First-principles data

Formula & Symmetry & Method & Result \\
\hline
Ca3Ga8 & Immm & DFT-r2SCAN & theoretical density 4.81 g/cm^3 \\
TmCd$_{2}$ intermetallic & P6/mmm, hexagonal & DFT-r2SCAN & D(E$_{F}$) 0.61 per eV per atom \\
Co(AsF$_{6}$)$_{2}$ & P-1, triclinic & r²SCAN+U+rVV10 & n(Co 3d) per atom summed over filled states 7.1; centroid of the occupied Co 3d PDOS (E$_{VBM}$ = 0) -1.98 eV; n(As 4s) per atom summed over filled states 0.6; centroid of the occupied As 4s PDOS (E$_{VBM}$ = 0) -10.03 eV; n(As 4p) per atom summed over filled states 0.9; centroid of the occupied As 4p PDOS (E$_{VBM}$ = 0) -6.16 eV \\
gallium selenide (GaSe$_{2}$) & P1, triclinic & r²SCAN+rVV10 & shear modulus of elasticity 19.5 GPa; modulus of elasticity 47.2 GPa; Poisson's ratio 0.21; theoretical density 5.08 g/cm^3; incompressibility K 22.9 GPa; universal elastic anisotropy (A$_{U}$) 3.2 \\
Sc4Ru2PdGa & R-3m & DFT-r2SCAN & bare Drude plasma energy 3.89 eV; lowest principal unscreened plasma frequency 3.75 eV; lowest plasmon excitation energy 13.19 eV; fraction of incident sunlight absorbed by an opaque specimen 42 %; visible light transmittance of a 10 nm film 33 %; width of the hyperbolic region 0.00 eV \\
IrCu$_{5}$Zn$_{6}$ intermetallic & Cmmm, orthorhombic & DFT-r2SCAN & nearest-neighbour Cu–Zn distance 2.56 Å; nearest-neighbour Ir–Zn distance 2.61 Å \\
orthorhombic InCo$_{2}$Tb & No. 51 & DFT-r2SCAN & D(E$_{F}$) 0.57 per eV per atom \\
strontium nickel rhodium antimonide (Sr$_{2}$Ni$_{3}$RhSb$_{4}$) & P-4m2, tetragonal & DFT-r2SCAN & real part ε$_{1}$ of the complex permittivity for 633 nm light -2.6; optical dielectric constant (imaginary part, 633 nm) 11 \\
Sr2MgPd4Bi3 & P-4m2 & r²SCAN+rVV10 & n(Pd 4d) per atom summed over filled states 9.5; mean energy of the filled palladium 4d states measured from the Fermi level -3.08 eV; n(Bi 6s) per atom summed over filled states 1.7; mean energy of the filled bismuth 6s states measured from the Fermi level -11.44 eV; n(Bi 6p) per atom summed over filled states 3.9; mean energy of the filled bismuth 6p states measured from the Fermi level -3.08 eV \\
titanium bismuth arsenide (Ti$_{2}$BiAs) & P6$_{3}$/mmc, hexagonal & DFT-r2SCAN & ρλ product along the least favorable axis 36.2 ×10⁻¹⁶ Ω m² \\
YPt5Sn2 & Immm & DFT-r2SCAN & formation energy from the elements -0.76 eV/atom \\
strontium palladium copper antimonide (Sr$_{2}$PdCu$_{4}$Sb$_{3}$) & P-4m2, tetragonal & DFT-r2SCAN & Sr 4d contribution to N(E$_{F}$) in states per eV per Sr atom 0.16; Pd 4d contribution to N(E$_{F}$) in states per eV per Pd atom 0.19; Cu 3d contribution to N(E$_{F}$) in states per eV per Cu atom 0.11; Sb 5s contribution to N(E$_{F}$) in states per eV per Sb atom 0.015; Sb 5p contribution to N(E$_{F}$) in states per eV per Sb atom 0.36 \\
scandium palladium germanide (ScPd$_{2}$Ge) & Cmcm, orthorhombic & DFT-r2SCAN & reflectance at 450 nm 48 %; reflectance at 550 nm 49 %; reflectance at 633 nm 49 %; reflectance at 650 nm 49 % \\
TbDyO2Se & P3m1 & DFT-r2SCAN & formation energy from the elements -3.45 eV/atom \\
TiTaMn$_{2}$ intermetallic & P4/mmm, tetragonal & DFT-r2SCAN & CIE 1976 lightness 79; redness (a*) -2; CIE 1976 b* coordinate -3; C*$_{ab}$ 3 \\
Rb2KPuCl6 & P21/c & r²SCAN+U & formation energy from the elements -2.36 eV/atom \\
Rh$_{2}$CrGa intermetallic & P4/mmm, tetragonal & DFT-r2SCAN & plasma energy 3.39 eV; rms band velocity at the Fermi level 3.27 ×10⁵ m/s; λ × ρ$_{0}$ 15.1 ×10⁻¹⁶ Ω m²; smallest intraband plasma frequency 3.27 eV; maximum plasma frequency 3.63 eV; ρ × λ (best axis) 14.6 ×10⁻¹⁶ Ω m² \\
calcium zinc chromium nitride (Ca$_{2}$ZnCrN$_{4}$) & Pmn2$_{1}$, orthorhombic & r²SCAN + SOC & valence-band spin-splitting energy 0.00 meV; spin splitting of the conduction band 0.00 meV \\
Ba3MnUS6 & R-3c & r²SCAN+rVV10 & elastic stiffness C11 97.4 GPa; elastic stiffness C12 36.1 GPa; elastic stiffness C13 28.9 GPa; elastic stiffness C33 124 GPa; elastic stiffness C44 29.9 GPa; elastic stiffness C14 3.0 GPa \\
Mg2GaSn & P4/mmm & DFT-r2SCAN & nearest-neighbour Mg–Ga distance 3.07 Å; nearest-neighbour Mg–Sn distance 3.07 Å \\
Y$_{2}$CoRuZn intermetallic & Imm2, orthorhombic & DFT-r2SCAN & D(E$_{F}$) 0.66 per eV per atom \\
TiNiRhSn intermetallic & I-4m2, tetragonal & DFT-r2SCAN & DOS(E$_{F}$) (with SOC) 0.19 per eV per atom \\
CdGeTeO$_{6}$ & P-31c, trigonal & DFT-r2SCAN & electron effective mass m* 0.30 m0 \\
lithium vanadium chloride (LiVCl$_{3}$) & C2/m, monoclinic & r²SCAN+U & electron effective mass m* 4.80 m0 \\